First-principles data

Task: estimate the r2SCAN+rVV10 result for the etch step *RuOF + *F → RuOF2(g) (the Ru is an adatom, and takes F from the terrace) on Ru(0001) with 1.0×10¹⁴ F/cm² on its terrace (simulation cell with a 1.01 nm² cross-section parallel to the surface) (remark: the open-shell product is less sure).
Answer: ΔZPE of reaction with the products at infinite separation -0.02 eV